Calculated properties

HSE06 hybrid DFT gives Co₂FeAl (#123) a calculated band-gap energy of 0.00 eV.
HSE12 predicts that Cu₄Bi (#87) has a frequency of the lowest Γ-point optical mode (negative values denote imaginary frequencies) of 78.81 cm⁻¹.
HSEsol gives Mg3HfPd4 (P4/mmm) an electronic density of states near the Fermi level (within about 0.2 eV) of 0.387 states/eV per atom.
HSE06 hybrid DFT predicts that HfGe (#225) (remark: doubtful: it includes the strain energy of another functional's geometry) has a formation energy of -0.68 eV per atom.